Calculated properties

Crystal, Space group, System, Functional, Volume [Å³ per atom]
Ta2MnRu, P4/mmm, -, r2SCAN, 15
monoclinic Ga2GeO5, C2/c, -, r2SCAN, 11
tetragonal CaSnS2, P4/mmm, -, rMS-RPBEl, 25
VFe6Ni7, P4/mmm, at 1.5 GPa, PBEsol, 11